Calculated properties

Experiment gives undoped KTaO3 (cubic perovskite, Pm-3m) a band gap of 3.62 eV (286 K, second of two analyses of same data, Faraday effect). According to revTPSS, As substituting for Ta in KTaO3 (Pm-3m) (25% As) has a calculated widest gap in the density of states around E$_F$ of 1.759 eV and a calculated HOMO-LUMO gap of 1.759 eV.

According to PET-OMat-S (machine-learned potential), ZrTaW4 (P63mc) has a formation enthalpy of -0.02 eV per atom.

According to GGA-PBEsol, the (100) facet of Rb$_2$CdF$_2$Cl$_2$ (I4/mmm, No. 139) (t$_{film}$ = 9.1 Å) has an E$_{vac}$ − E$_{VBM}$ of 6.13 eV.

At the r²SCAN level, a neutral V$_{Ti}$ center (next to 10 Ge) in Ti$_4$GaGe$_7$ (C2, No. 5) (48 atoms/cell) shows an average nearest-neighbor outward relaxation at the defect site of -0.068 angstrom and a maximum host-atom displacement of 0.106 angstrom.

According to HSE, Bi substituting for Si (site 1 of 2) in SiO2 (Ibam) (1 in 12) has a lattice constant a of 5.079 angstrom, a length of lattice vector b of 11.08 angstrom, a lattice parameter c of 8.995 angstrom, a doped-site bond distance d$_{avg}$, averaged over the 4 nearest neighbours of 2.077 angstrom and a relative change in mean atomic volume of 3.344 %.

At the LDA level, InGa$_4$NAs$_4$ (R3m, No. 160) shows a calculated HOMO-LUMO gap of 0.000 eV.

According to optB86b-vdW, a Cl$_{Se}$ center (next to 3 Pd) in PtPd$_2$Te$_4$Se$_2$ (Cm, No. 8) (on 1 of 6 sublattice sites) (remark: doubtful: the average over energy may be far from the value at the Fermi level itself, and can even change the other way) has a DOS within ~0.4 eV of E$_F$ of 0.417 states/eV per atom.

At the WC level, the (110) surface of Hf2FeIn (P4/mmm) (10.7 Å film) (remark: doubtful: it includes the strain energy of another functional's geometry) shows a surface energy σ of 1.64 J m⁻².

At the r²SCAN level, Ge$_6$SnSi$_3$C$_6$ (Pm, No. 6) shows a mean interatomic distance between silicon and its 3 nearest neighbouring atoms of 1.955 angstrom and a mean interatomic distance between tin and its 3 nearest neighbouring atoms of 2.191 angstrom.

According to GGA-PBEsol, Sc3GaO (Pmmm) has a volume per atom of 16.3 Å³ per atom.

According to r2SCAN+SOC, the (111) facet of RhPt$_3$ (Pm$\bar{3}$m, No. 221) (t$_{film}$ = 9.0 Å) (remark: doubtful: it includes the strain energy of another functional's geometry) has a surface energy σ of 1.81 J m⁻².

According to HSE, the (100) surface of CsRbSb2S4 (C2) (7.9 Å film) has a calculated direct gap E$_g$,dir of 2.805 eV.

At the GGA-PBEsol level, a Re$_{W}$ center in strontium tungstate (SrWO$_4$) (C2/c, No. 15) (on 1 of 4 sublattice sites) shows a substitutional energy of 3.19 eV.

At the BEEF-vdW level, a Ru$_{Y}$ center in rock-salt yttrium nitride (Fm$\bar{3}$m, No. 225) (x_Ru = 25%) shows a total spin moment per cell of 1 Bohr magnetons and a highest spin magnetic moment among all atomic sites of 0.699 Bohr magnetons.

At the r²SCAN level, Ru$_3$Pd$_4$ (C2/m, No. 12) shows a volume per atom of 14.3 Å³ per atom.

According to GGA-PBEsol, CoAlF6 (R-3) has a DOS within ~0.4 eV of E$_F$ of 0.478 states/eV per atom, a spin polarisation near the Fermi level of -99.55 % and a highest spin magnetic moment among all atomic sites of 3.105 Bohr magnetons.